Simulation summary

Compound, Space group, System, Method, Remark, Result
amorphous Al2O3 with 7.2 OH per nm², -, "reaction O-[C4H12NSi]* + MoO2Cl2 → O-MoOCl2(O[C4H12NSi])* at a full inhibitor layer of bis(dimethylamino)dimethylsilane (bound by SiMe2(NMe2)2 + H* → SiC4H12N* + C2H7N; 1.8 per nm²), less one molecule per cell,, 1.11 nm² cell", optB88-vdW//r2SCAN+rVV10, not checked against measurements; one patch of a glass that a learned potential made; other bonds change too; the slab has a lower form, reaction energy from the separated reactants to the adsorbed products -1.09 eV
amorphous SiO2 with 4.1 Si-CH3 per nm², -, "band of the antisymmetric C-H stretch of CH3 bonded to Si (11 modes per cell), 1.5 nm² cell", DFT-PBEsol, "such values missed their lab check in r2SCAN+rVV10; one small patch, and a learned potential made the glass", intensity-weighted ⟨ν̃_harm⟩ 3066 cm⁻¹
amorphous Si3N4 surface with 4.3 NH2 nm⁻² and 4.3 NH nm⁻², -, "reaction N-H* + MoO2(acac)2 → N-MoO2(acac)* + Hacac (MoO2(acac)2 = bis(acetylacetonato)dioxomolybdenum) at a full inhibitor layer of acetylacetone (enol) (bound by Hacac + NH2* → C5H7O2* + NH3; 3.4 per nm²), cell footprint 1.16 nm², gas pressure set to 10 Pa", transition-state theory on r2SCAN+rVV10, "not checked against measurements; from a constrained structure, not a true saddle; its edge-sharing tetrahedra may be unusually reactive; one patch of a glass that a learned potential made; the slab has a lower form; with estimated vibrations", log10 of the reactive sticking coefficient at 250 °C -40.9
gas-phase reaction CH2ICHO → CH2CO + HI, -, -, ωB97M-V, this method missed its lab check on main-group barriers; spin-contaminated, "activation enthalpy at 298 K (one step) 224.6 kJ mol⁻¹; ΔS‡(298 K, 1 bar), single step 12 J/(mol K)"
AsH3 on amorphous InGaZnO4 with 6.9 OH/nm², -, "non-dissociative adsorption, θ = 0.86 nm⁻²", ωB97M-V//r2SCAN+rVV10, "not checked against measurements; one small patch, and a learned potential made the glass; the surface is metastable, as it has a lower form", adsorption energy E_ads (negative = exothermic) -0.46 eV
gaseous ZrCl4(C2H4)⁻, -, "doublet, anion of: tetrachloro(ethylene)zirconium", ωB97X-D3(BJ), -, ZPE 1.553 eV
Rh5B4, "P63/mmc, No. 194", -, RPBE//rev-vdW-DF2, not checked against measurements; has imaginary modes, enthalpy of formation at 298 K (harmonic approximation) -0.392 eV/atom
pristine Cu(111), -, "reaction Ru(tmm)(CO)3 → Ru(tmm)(CO)2* + CO* (Ru(tmm)(CO)3 = tricarbonyl(trimethylenemethane)ruthenium) at a full inhibitor layer of aniline (bound by aniline → C6H6N* + ½ H2; 5.4 per nm²), cell footprint 1.48 nm², gas pressure set to 10 Pa", transition-state theory on optB88-vdW//r2SCAN+rVV10, "not checked against measurements; a higher saddle may lie on the way; a surface atom is drawn up, over an unknown barrier; an unconfirmed saddle; the product can fall back, so it assumes a further step that takes 1 s; with estimated vibrations", "log10 of the net rate per site in s⁻¹ at 150 °C, ignoring competing reactions -29.5; log10 of the net rate per site in s⁻¹ at 250 °C, ignoring competing reactions -26.4; log10 of the net rate per site in s⁻¹ at 350 °C, ignoring competing reactions -24.3"
bare Ir(111), -, "surface Ir atom (bonded to 9 Ir, and to C of the adsorbate; 0.2 Å above the adsorbate-free surface's top heavy atom; one of 2 alike) beside reacted Cr(CO)6 (split into C4CrO4 (on Ir) and 2 × CO (on Ir)), coverage 0.98 per nm²", r2SCAN on r2SCAN+rVV10 geometries, other products may be lower, "ground-state partial charge on Ir from Bader analysis 0.09 e; final-state Bader charge of Ir, including the core-hole charge -0.07 e"
gas-phase reaction ScCp2(OiPr) → ScCp2 + OiPr, -, -, ωB97M-V//PBE0-D3(BJ), "not checked against measurements; unsure, as CCSD(T) disagrees", bond dissociation enthalpy (BDE) at 298 K 439.2 kJ mol⁻¹; Gibbs free energy of reaction at 298 K and 1 bar 381 kJ mol⁻¹; Gibbs free energy of reaction at 500 K and 1 bar 340 kJ mol⁻¹; Gibbs free energy of reaction at 700 K and 1 bar 299 kJ mol⁻¹
LaAu2Si2, "I4/mmm, No. 139", r2SCAN lattice parameters and atomic positions, LAK, -, "ρ₀λ product along a (constant mean free path approximation) 18.1 ×10⁻¹⁶ Ω m²; (ρ₀λ)_c, constant mean free path 16.1 ×10⁻¹⁶ Ω m²; ρ·λ (constant-MFP model, with ρ taken as 3/Tr σ) 17.4 ×10⁻¹⁶ Ω m²"
complex formed between Si(CH3)3(OCH3) and C6H5OH in the gas phase before they react to yield Si(CH3)3(OC6H5) and CH3OH, -, "singlet; second reactant: a molecular model of a phenolic hydroxyl; surface modeled: an oxidised carbon mask, or a resist", ωB97X-D3(BJ), -, length of the Si–O bond that is cleaved in the reaction 1.68 angstrom; Mayer bond order for the silicon–oxygen bond that undergoes cleavage in the reaction 0.98; length of the H–O bond that is cleaved in the reaction 0.98 angstrom; Mayer bond order for the hydrogen–oxygen bond that undergoes cleavage in the reaction 0.95; Si–O separation for the bond created by the reaction 3.81 angstrom; Mayer bond order (MBO) of the Si–O bond created during the reaction 0.00
hydrogenated amorphous SiCN with 39 atomic percent hydrogen (simulated as Si36N22C28H54), -, "reaction Si-C + H2O → Si-OH + H-C of one molecule with one Si-C bond, at one 1.89 Å bond picked for a low product, with the attacked Si bonded to 1 H, 1 N and 2 C, and the leaving C to 1 H and 3 Si at angles of 90°, 110° and 146° to the bond, in the product", r2SCAN+rVV10, the glass is a bond-switching model, Bader charge on the attacked Si atom 2.95 e; Bader charge on the leaving C atom -1.44 e; AIM charge on the oxygen atom from the reactant molecule -1.45 e; atoms-in-molecules (AIM) net charge of the transferred hydrogen 0.00 e
"substrate-free HfO2 film with a thickness of 8 cation layers, cut parallel to the (101) plane of the polar Pca21 crystal", -, "polar axis along c, 1×2 cell, F⁻ adsorption on the positive face and F-for-O substitution on the negative face, 3 of each per 73 Å² cell", one-shot HSE06 on r2SCAN+rVV10 orbitals and geometries, not checked against measurements; the k-mesh can miss a band edge, ionization potential of the positively poled surface 8.63 eV; ionisation energy at the polarisation's negative face 7.39 eV; Eea (positively polarised face) 3.77 eV; electron affinity (EA) on the face with negative polarisation charge 2.53 eV; calculated band gap (counting any surface states) 4.85 eV
gaseous RhH(Me-amd)(OH)(CO), -, "Me-amd: N,N'-dimethylacetamidinate", ωB97X-D3(BJ), -, electric dipole moment 3.71 D
"reaction SiH2(OH)-Si(SiH3)3 + F⁻ (Si-Si cleavage, aqueous, Si cluster model)", -, "3 extra explicit H2O, [etchant] = 1 M, associative pathway", ωB97M-V/C-PCM//B3LYP-D4, this method missed its lab check, "ΔG(separated reactants → reactant complex) at 25 °C 20.9 kJ mol⁻¹; G(TS1) − G(separated reactants) for Si–F formation at 25 °C 34.1 kJ mol⁻¹; free-energy difference at 25 °C (first intermediate, an adduct, minus separated reactants) 25.7 kJ mol⁻¹; Gibbs free energy of TS2 (Si–Si bond cleavage) relative to the separated reactants at 25 °C 50.0 kJ mol⁻¹; ΔG of the second intermediate vs. separated reactants (bond broken, new group bound to the center, 25 °C) -3.9 kJ mol⁻¹; Gibbs free energy of TS3 (H transfer) relative to the separated reactants at 25 °C 14.8 kJ mol⁻¹"
"CO* on ScSi(010) (Sc/Si termination, cell with c < a < b)", -, -, optB88-vdW//rev-vdW-DF2, the same calculation in rev-vdW-DF2 missed its lab check; the program warned about an electronic state, "E_ads (negative if bound) -1.69 eV; formation energy E_f with respect to gaseous CH4, H2O and H2 0.94 eV"
TS for inward diffusion of O at Si-terminated TaSi2(10-12), -, "O coverage 1.0 atoms/nm², between the most stable surface site and the most stable subsurface site up to 2.15 Å deep", rev-vdW-DF2, -, "O vibrational frequency (lower of two transverse modes, frozen lattice) 362 cm⁻¹; ν⊥(O) (higher of two modes perpendicular to the path, fixed host) 674 cm⁻¹"
RhSi, P213, "free-standing 0.81 nm thick (111) film, 12 atomic layers, unlike faces with the top one Rh-terminated and cut 0.81 Å above the next Si layer, 300 K, current along [10-1]", PBEsol on rescaled r2SCAN geometries, not checked against measurements; very sensitive to the Fermi level, ballistic-limit G/W (chemical potential shift Δμ = -0.2 eV) 2.76 G₀/nm; ballistic-limit G/W (chemical potential shift Δμ = -0.1 eV) 3.78 G₀/nm; ballistic-limit G/W (chemical potential shift Δμ = +0.1 eV) 1.14 G₀/nm; ballistic-limit G/W (chemical potential shift Δμ = +0.2 eV) 0.110 G₀/nm
H2O on C-type (bixbyite) In2O3(111) after fluorination to 3.4 bridging F per square nanometre, -, "non-dissociative adsorption, θ = 0.56 nm⁻²", ωB97M-V//r2SCAN+rVV10, not checked against measurements, adsorption energy E_ads (negative = exothermic) -1.16 eV
pristine Mo(110), -, "Mo(CO)6 adsorbed on a full inhibitor layer of isopropanol (bound by iPrOH → C3H7O* + ½ H2; 3.9 per nm²), cell footprint 1.54 nm², gas pressure set to 10 Pa", transition-state theory on optB88-vdW//r2SCAN+rVV10, not checked against measurements; with estimated vibrations, "log10 of the equilibrium fractional coverage by the intact molecule at 250 °C, ignoring reactions -8.5"
γ-TiAl, P4/mmm, -, r2SCAN+SOC, not checked against measurements, "SF, summed over both spins 33.7 Å⁻²; ⟨vF⟩ 4.66 ×10⁵ m/s; DOS at EF 0.773 states/(eV atom)"
gaseous GaMe(StBu), -, name: (tert-butanethiolato)(methyl)gallium, ωB97M-V//ωB97X-D3(BJ), not checked against measurements, ionization energy (adiabatic) 6.05 eV
8-formula-unit anatase TiO2 cell containing 2 Ta_Ti and 2 N_O, -, "most stable arrangement identified, cell fully relaxed at 0 GPa", DFT-PBEsol, the same calculation in r2SCAN+rVV10 missed its lab check; these methods wrongly put other TiO2 phases below rutile, total energy referenced to the rutile polymorph -83.5 meV per formula unit